AM05 predicts that K2CO3 (P63/mcm) has a calculated min. direct gap of 4.258 eV.